First-principles data

MACE-MPA-0 (machine-learned potential) predicts that Mn3SnN (space group R-3m) (+1.6% biaxial strain in the (0001) plane) has a volume of 12.8 Å³ per atom.